## cubic YMgNiPd intermetallic (space group F-43m)
DFT-r2SCAN results
n(Y 4d) per atom summed over filled states: 2.3
band center ε_4d − EF of occupied Y states: -2.43 eV
n(Ni 3d) per atom summed over filled states: 9.0
band center ε_3d − EF of occupied Ni states: -1.52 eV
n(Pd 4d) per atom summed over filled states: 9.4
band center ε_4d − EF of occupied Pd states: -3.43 eV

## TlPuO3(SeO3) (space group P1)
r2SCAN+U results
n(Pu 5f) per atom summed over filled states: 4.8
occupied Pu 5f band centre relative to the VBM: -2.03 eV
n(Se 4p) per atom summed over filled states: 2.1
occupied Se 4p band centre relative to the VBM: -4.79 eV
n(O 2p) per atom summed over filled states: 4.5
occupied O 2p band centre relative to the VBM: -2.61 eV

## tetragonal Y₂ScGa₂ intermetallic (space group P4/mbm)
DFT-r2SCAN results
n(Ga 4p) per atom summed over filled states: 2.6
band center ε_4p − EF of occupied Ga states: -1.45 eV

## orthorhombic TaSbO₄ (space group Pnna)
DFT-r2SCAN results
n(O 2p) per atom summed over filled states: 4.9
occupied O 2p band centre relative to the VBM: -3.00 eV

## YTi2Ge2 (space group I4/mmm)
DFT-r2SCAN results
n(Y 4d) per atom summed over filled states: 2.1
band center ε_4d − EF of occupied Y states: -2.32 eV
n(Ti 3d) per atom summed over filled states: 2.9
band center ε_3d − EF of occupied Ti states: -1.55 eV
n(Ge 4s) per atom summed over filled states: 1.3
band center ε_4s − EF of occupied Ge states: -9.06 eV

## triclinic TlGeClF₆ (space group P1)
DFT-r2SCAN results
n(Ge 4p) per atom summed over filled states: 0.7
occupied Ge 4p band centre relative to the VBM: -4.45 eV
n(Cl 3p) per atom summed over filled states: 5.2
occupied Cl 3p band centre relative to the VBM: -0.80 eV
n(F 2p) per atom summed over filled states: 5.6
occupied F 2p band centre relative to the VBM: -2.54 eV

## monoclinic strontium indium phosphide Sr₃InP (space group C2/m)
r2SCAN+rVV10 results
n(In 5s) per atom summed over filled states: 1.5
band center ε_5s − EF of occupied In states: -5.15 eV
n(In 5p) per atom summed over filled states: 3.1
band center ε_5p − EF of occupied In states: -1.08 eV
n(P 3p) per atom summed over filled states: 4.9
band center ε_3p − EF of occupied P states: -2.00 eV

## cubic Na₆O(PO₄)I (space group F-43m)
DFT-r2SCAN results
n(P 3p) per atom summed over filled states: 1.1
occupied P 3p band centre relative to the VBM: -5.62 eV
n(O 2p) per atom summed over filled states: 5.2
occupied O 2p band centre relative to the VBM: -2.59 eV
n(I 5p) per atom summed over filled states: 5.6
occupied I 5p band centre relative to the VBM: -2.42 eV

## orthorhombic Sc₂Pd₂Zn intermetallic (space group Immm)
DFT-r2SCAN results
n(Sc 3d) per atom summed over filled states: 1.8
band center ε_3d − EF of occupied Sc states: -2.15 eV
n(Pd 4d) per atom summed over filled states: 9.3
band center ε_4d − EF of occupied Pd states: -3.81 eV
n(Zn 3d) per atom summed over filled states: 10
band center ε_3d − EF of occupied Zn states: -7.35 eV

## monoclinic Ag₂Zr(BO₃)₂ (space group C2/m)
DFT-r2SCAN results
n(O 2p) per atom summed over filled states: 5.0
occupied O 2p band centre relative to the VBM: -3.46 eV

## orthorhombic thallium gallium tin selenide TlGaSnSe₃ (space group Cmcm)
r2SCAN+rVV10 results
n(Sn 5s) per atom summed over filled states: 1.9
band center ε_5s − EF of occupied Sn states: -6.03 eV
n(Sn 5p) per atom summed over filled states: 1.7
n(Se 4p) per atom summed over filled states: 4.5
band center ε_4p − EF of occupied Se states: -3.52 eV

## TlTiO(PO4) (space group Pnna)
DFT-r2SCAN results
n(P 3p) per atom summed over filled states: 1.0
occupied P 3p band centre relative to the VBM: -5.68 eV
n(O 2p) per atom summed over filled states: 4.9
occupied O 2p band centre relative to the VBM: -3.15 eV

## orthorhombic LaPd₃Al₂ intermetallic (space group Cmcm)
DFT-r2SCAN results
n(La 5d) per atom summed over filled states: 1.9
band center ε_5d − EF of occupied La states: -2.47 eV
n(La 4f) per atom summed over filled states: 0.2
band center ε_4f − EF of occupied La states: -2.14 eV
n(Pd 4d) per atom summed over filled states: 9.3
band center ε_4d − EF of occupied Pd states: -3.43 eV

## tetragonal TiMnPd₁₄ intermetallic (space group P4/mmm)
DFT-r2SCAN results
n(Ti 3d) per atom summed over filled states: 2.6
band center ε_3d − EF of occupied Ti states: -2.68 eV
n(Mn 3d) per atom summed over filled states: 5.4
band center ε_3d − EF of occupied Mn states: -2.94 eV
n(Pd 4d) per atom summed over filled states: 9.3
band center ε_4d − EF of occupied Pd states: -2.66 eV

## monoclinic C₂H₆CsNO₄S₂ (space group P2₁/c)
r2SCAN+rVV10 results
n(Cs 5p) per atom summed over filled states: 6.0
occupied Cs 5p band centre relative to the VBM: -5.54 eV
n(C 2p) per atom summed over filled states: 3.5
occupied C 2p band centre relative to the VBM: -4.19 eV
n(O 2p) per atom summed over filled states: 4.9
occupied O 2p band centre relative to the VBM: -2.42 eV

## Cu5In (space group Cmmm)
DFT-r2SCAN results
n(Cu 3d) per atom summed over filled states: 9.8
band center ε_3d − EF of occupied Cu states: -3.14 eV
n(In 5s) per atom summed over filled states: 1.3
band center ε_5s − EF of occupied In states: -6.50 eV
n(In 5p) per atom summed over filled states: 2.8
band center ε_5p − EF of occupied In states: -4.00 eV